First-principles data

| Formula | Symmetry | Method | Result |
|---|---|---|---|
| CsRbSiSe2S | C2/m, #12 | r2SCAN+rVV10 | abs(CQ) for Rb 9.80 MHz; highest Rb NQR frequency 4.90 MHz; Vzz(Si) -2.91 ×10²¹ V/m²; quadrupole asymmetry parameter for silicon 0.83; Vzz(S) -12.3 ×10²¹ V/m²; quadrupole asymmetry parameter for sulfur 0.56 |
| Ba2SrSbN | P4/mmm, #123 | r2SCAN+rVV10 | ρλ figure of merit along the worst transport axis 896 ×10⁻¹⁶ Ω m² |
| RbKMnF6 | F-43m | r2SCAN+U | pressure coefficient of the band gap dE_g/dP -16.0 meV/GPa; calculated volume deformation potential of the band gap aV 0.35 eV; calculated volume deformation potential of the minimum direct band gap 0.35 eV; logarithmic volume derivative of the magnetic moment 0.02; modulus of hydrostatic compression 21.8 GPa |
| Li4SnRuO6 | C2 | DFT (r2SCAN) | conduction-band effective mass along b 3.1 m_0; conduction-band effective mass at 3° from the a axis 5.8 m_0; electron effective mass at 3° from the normal to the ab plane 13 m_0 |